Simulation summary

α-cristobalite SiO2(101) with 4.9 NH2 per nm², etch step (*O)2SiF2 + HF(g) + NH3(g) → (*O)SiF3 + *OH + NH3(g) (HF breaking the Si-O back bond, with NH3 as the proton's relay; once the site has reacted with 1 HF), 1.63 nm² cell
functional: HSE06-D3(BJ)//r²SCAN+rVV10 with a ωB97M-V cluster correction
remark: not checked against measurements; the surface is metastable, as it has a lower form
energy change on co-adsorbing the two unreacted molecules (negative means bound): -1.13 eV